Computed values

clean monoclinic HfO₂(001) slab, surface Hf atom (bonded to 5 O, and to Cl of the adsorbate; 0.9 Å below the adsorbate-free surface's top heavy atom; one of 2 alike) beside intact adsorbed AlCl3, adsorbed at an areal density of 0.95/nm² by HSE06 ΔSCF on r2SCAN+rVV10 geometries (remark: its lab check passed, but had no case like this; the surface is metastable, as it has a lower form; its calibration, in a metal, may not carry over; at best metastable, as a reacted form is lower; less sure for a transition metal in a compound) → Hf 4f7/2 binding energy (referenced to the vacuum level of the adsorbate-free surface, calibrated to one measured line) 22.28 eV